Calculated properties

Calculations on GeMg2P4Sn(100) (space group I-4) with DFT (r2SCAN) yield a r²SCAN adsorption energy E_ads of molecularly adsorbed H2 of -0.10 eV. Calculations on Mg2NiZn3(10-11) (space group R-3m) with DFT (r2SCAN) yield a r²SCAN adsorption energy E_ads of molecularly adsorbed H2 of -0.38 eV. Calculations on Na3O6Sr2Ta(131) (space group C2/m) with DFT (r2SCAN) yield a r²SCAN adsorption energy E_ads of molecularly adsorbed H2 of -0.11 eV. Calculations on Ca2Na3O6Ta(103) (space group Fddd) with DFT (r2SCAN) yield a r²SCAN adsorption energy E_ads of molecularly adsorbed H2 of -0.08 eV. Calculations on Cu4NiZn(001) (space group C2) with DFT (r2SCAN) yield a r²SCAN adsorption energy E_ads of molecularly adsorbed H2 of -0.45 eV. With DFT (r2SCAN), we obtain for perovskite IrO3Sr(100) (space group Pnma) a r²SCAN adsorption energy E_ads of molecularly adsorbed H2 of -0.09 eV. Calculations on MgN8Zr6(100) (space group Fm-3m) with DFT (r2SCAN) yield a r²SCAN adsorption energy E_ads of molecularly adsorbed H2 of -0.22 eV. Calculations on BiIrSe(001) (space group Pbca) with DFT (r2SCAN) yield a r²SCAN adsorption energy E_ads of molecularly adsorbed H2 of -0.53 eV. With DFT (r2SCAN), we obtain for CuMgNiSn(110) (space group F-43m) a r²SCAN adsorption energy E_ads of molecularly adsorbed H2 of -0.16 eV. With DFT (r2SCAN), we obtain for Al3O6Sc(010) (space group Pna2_1) a r²SCAN adsorption energy E_ads of molecularly adsorbed H2 of -0.27 eV. Calculations on the (0001) surface of K2Nb6P3S6 (space group P-62m) with DFT (r2SCAN) yield a r²SCAN adsorption energy E_ads of molecularly adsorbed H2 of -0.08 eV. Calculations on CuInS2(101) (space group C222) with DFT (r2SCAN) yield a r²SCAN adsorption energy E_ads of molecularly adsorbed H2 of -0.06 eV. Calculations on AuIn2PdRh(001) (space group Pmc2_1) with DFT (r2SCAN) yield a r²SCAN adsorption energy E_ads of molecularly adsorbed H2 of -0.18 eV. With DFT (r2SCAN), we obtain for BaMo6O12(0001) (space group R-3) a r²SCAN adsorption energy E_ads of molecularly adsorbed H2 of -0.09 eV. Calculations on the (001) surface of La6PtI10 (space group P-1) with DFT (r2SCAN) yield a r²SCAN adsorption energy E_ads of molecularly adsorbed H2 of -0.09 eV. With DFT (r2SCAN), we obtain for AsCo2Sb3(100) (space group P-1) a r²SCAN adsorption energy E_ads of molecularly adsorbed H2 of -0.44 eV.